- SiO2(101) surface in the α-cristobalite phase with a silanol number of 4.9 OH/nm² (single silanols), etch step (*O)3SiBr + HF(g) → (*O)3SiF + HBr(g) (HF replacing Br), A_cell = 1.63 nm²: r2SCAN+rVV10 (remark: this method missed its lab check on barriers) activation energy from the adsorbed state 1.55 eV, transition-state energy relative to the separated reactants 1.00 eV, backward activation energy Ea,b (adsorbed products as reference) 1.90 eV
- Mn single atom on pristine GaS monolayer, free-standing, transition-state structure for through-plane migration across the sheet: r2SCAN+rVV10 deformation energy, E_def, of the 2D sheet 1.76 eV
- hexagonal gallium nitride, magnesium incorporated on the gallium sublattice, direction-averaged, q = -1, n_def = 1e20 cm⁻³, carrier-phonon scattering not included: PBEsol (partly with r2SCAN force constants) + T-matrix and Boltzmann transport (remark: the same calculation in r2SCAN missed its lab check on dopants that give free carriers; the defect's scattering is probably a little low) LTC at 300 K with a 20 nm boundary MFP 17.8 W m-1 K-1, LTC at 300 K with a 100 nm boundary MFP 43.3 W m-1 K-1, LTC at 300 K with a 1000 nm boundary MFP 90.6 W m-1 K-1
- L10 VRh, r2SCAN lattice parameters and atomic positions: r2SCAN + spin-orbit coupling (remark: the lattice has imaginary phonons at 295 K in one or more functionals) specific Sharvin conductance, (001) plane 1.22 ×10¹⁵ S/m², specific Sharvin conductance, (100) plane 1.35 ×10¹⁵ S/m², specific Sharvin conductance, (110) plane 1.50 ×10¹⁵ S/m², specific Sharvin conductance, (101) plane 1.42 ×10¹⁵ S/m², specific Sharvin conductance, (111) plane 1.51 ×10¹⁵ S/m²